Calculated properties

According to rev-vdW-DF2, CHCHC adsorbed on Rh(111) precovered with 4.0 C per nm² (1.01 nm² cell) (remark: this method missed its lab check on clean surfaces; the layer rearranges into a higher form than its reference, and a lower one may exist) has an E_form using CH4 gas and H2 gas as references of 3.72 eV and a coverage-induced change in adsorption energy from the clean surface (positive if weaker) of 0.62 eV.
At the HSE06 level, V_Zn in zinc monoxide (defect charge of -2) (remark: a lower structure may have been missed; this charge state may not be the stable one) shows a distance from the vacancy site to its 3 nearest O neighbors of 2.16 Å and a distance from the vacancy site to the 4th closest O atom of 2.32 Å.